With LAK, we obtain for Nb substituting for Ta in TaSiC2 (P-4m2) (1 in 8) (remark: doubtful: it includes the strain energy of another functional's geometry) a ΔE_sub of 0.36 eV.
Calculations on substitutional cadmium on the copper site (Cd_Cu) in Ba2CuZn (P6_3/mmc) (1 of 8 replaced) with HSE06 (remark: doubtful) yield a ΔE_sub of -0.15 eV.
Calculations on S substituting for P (next to 1 Al and 3 Ga) in Ga7AlN6P2 (P3m1) (1 in 8) with r2SCAN yield a ΔE_sub of -0.45 eV.
With PBEsol, we obtain for substitutional lead on the indium site (Pb_In) (site 2 of 2) in I5In4Tl (C2/m) (1 of 12 replaced) (remark: doubtful) a ΔE_sub of 0.81 eV.
Calculations on substitutional iron on the manganese site (Fe_Mn) in Bi2MnO6Pd (R3) (1 of 4 replaced) with MS-B86bl (remark: not the ground state; doubtful: it includes the strain energy of another functional's geometry) yield a ΔE_sub of 0.90 eV.
With r2SCAN, we obtain for substitutional chromium on the ruthenium site (Cr_Ru) in LaO6RuSb (P312) (1 of 6 replaced) a ΔE_sub of -3.68 eV.
Calculations on substitutional sulfur on the arsenic site (S_As) in As2K2Si (Ibam) (1 of 12 replaced) with PBEsol (remark: doubtful: it relaxed to a cell whose proportions differ from the given one's by over 8%) yield a ΔE_sub of -0.29 eV.
With PET-MAD-S 1.6 (machine-learned potential), we obtain for substitutional bismuth on the antimony site (Bi_Sb) (next to 2 Sb and 4 Sn) in Sb3Sn (Pmm2) (1 of 24 replaced) a ΔE_sub of 0.13 eV.